Computed values

Cr$_{3}$InS$_{5}$ in C2/m, No. 12; r²SCAN; maximum local spin magnetic moment μ$_{spin}$ within a sphere 2.76 Bohr magnetons
Fe2InO4 in Cm; r2SCAN+U; maximum local spin magnetic moment μ$_{spin}$ within a sphere 4.01 Bohr magnetons
Sn$_{2}$MnSbS$_{5}$ in Cmc2$_{1}$, No. 36; r2SCAN+rVV10; maximum local spin magnetic moment μ$_{spin}$ within a sphere 3.50 Bohr magnetons; total energy of the lowest non-AM ordering minus that of the lowest AM ordering -22 meV per magnetic atom
Mg$_{3}$Sc$_{4}$ in I4/mmm, No. 139; r²SCAN; maximum local spin magnetic moment μ$_{spin}$ within a sphere 0.39 Bohr magnetons